Simulation summary

Crystal  Space group  Case  Functional  Remark  Result
cubic yttrium hexaboride  Pm-3m, #221  point defect Au_Y, sublattice concentration 1/4  r2SCAN  -  cell parameter a 4.112 Å; ⟨d⟩ from the doped site to its 24 NNs 3.018 Å; relative change in mean atomic volume 1.553 %
monoclinic Ga3Pt2Mg4(100) surface  C2/m, #12  thickness t = 13.6 Å  HSE06  -  N(E) within ~0.2 eV of E_F 0.191 states/eV per atom
Mg7Sb  P-6m2  neutral Mg vacancy (site 1 of 3), 48-atom cell, Mg-rich  LDA  doubtful: it includes the strain energy of another functional's geometry  E_f 0.87 eV
cubic CuMoZr2  Fm-3m, #225  point defect H_i^{0}, 32-atom cell, μ_i = μ_i(pure element)  PET-MAD-S 1.6 (machine-learned potential)  -  E_f -0.25 eV